Computed values

With RPBE on r2SCAN+rVV10 geometries, we obtain for a short-circuited Mo(110)/Hf0.5Zr0.5O2(001)/Mo(110) capacitor with a polar Pca2_1 film (8 cation planes thick, ordered alloy, bcc Mo strained to fit the film, abrupt single-domain model, polarization counted from cubic fluorite, with Y in place of all the outermost cations and 1/2 O removed for each outermost cation at its top interface) (remark: not checked against measurements) a change in mean electron barrier of both interfaces on polarization reversal (Pup − P_down) of -0.95 eV and an energy of the up-polarized state relative to the down-polarized state of -0.47 J/m^2.

Calculations on a shorted capacitor of polar (Pca21) Hf0.5Zr0.5O2 (111) between Ru(0001) electrodes (6 cation planes thick, ordered alloy, hcp Ru strained to fit the film, abrupt single-domain model, polarization counted from cubic fluorite, with Si in place of all the outermost cations at its top interface) with r2SCAN+rVV10 (remark: not checked against measurements) yield a change in mean electron barrier of both interfaces on polarization reversal (Pup − P_down) of 0.25 eV, an energy of the up-polarized state relative to the down-polarized state of -0.08 J/m^2 and a top-electrode voltage at which both polarization states are equally stable (to first order) of 0.11 V.